DD-PBE0 on HSE06 geometries gives a vanadium interstitial defect in Ge-I (at the measured lattice, charge +1, spin 2, about Td symmetry, nucleus: Ge with 4 Ge at 2.45 Å, 4.71 Å from the atom with the most spin, mean of 12 alike) (remark: a mean over unlike nuclei or directions; the isotropic part lacks core polarization) a ⁷³Ge isotropic HF parameter a of -2.02 MHz and a ⁷³Ge dipolar hyperfine constant T (A∥ = a_iso + 2T) of -0.01 MHz.